Calculated properties

r²SCAN gives an In atom (bonded to 5 O; 3.88 Å from the defect) at an O vacancy holding one H (charge +1; as H on metal; the missing O was bonded to 2 In, 1 Ga and 1 Zn; nearest metals Zn at 2.1 Å, Ga at 2.2 Å, In at 2.6 Å, In at 2.7 Å and Ga at 3.3 Å) in low-density non-crystalline InGaZnO4 (mass density 4.75 g/cm³) (remark: not checked against measurements; a learned potential made the glass; without the cell's charged background, about 0.2 eV higher per unit of positive charge; with the core hole its sign may differ) an initial-state In 1s core-level binding energy shift relative to the In average in the defect-free film of -0.15 eV and an In 1s binding energy shift in the initial-state approximation, relative to the same atom without the defect of 0.12 eV.